Calculated properties

monoclinic hafnium dioxide, Sn-Si pair (SnHf–SiHf), charge +1, spin 1/2, about C1 symmetry, nucleus: O with 1 O at 2.14 Å and 3 Hf at 2.14 to 2.18 Å, with the most spin by r2SCAN on HSE06 geometries (remark: in a test radical the isotropic part was over 25% off the all-electron value) -> ¹⁷O hyperfine coupling (Axx + Ayy + Azz)/3 -105 MHz, axial component of the ¹⁷O hyperfine tensor, (A∥ − A_iso)/2 -92.0 MHz